Computed values

[DFT-HSE06] Pt4SiGe (space group Imma): average volume per atom = 15.3 Å3/atom
[DFT-PBEsol] Ba-Sr-Ca-Sn compound BaSrCa2Sn2 (space group Pmn2_1) (remark: without LO-TO splitting): highest optical phonon frequency at Γ = 179 cm-1
[HSE06+D3(BJ)] Bi2S2Se (space group R-3m) (remark: without LO-TO splitting): highest optical phonon frequency at Γ = 273 cm-1
[DFT-HSE06] In3N2As (space group P6_3mc): calculated energy band gap = 0.00 eV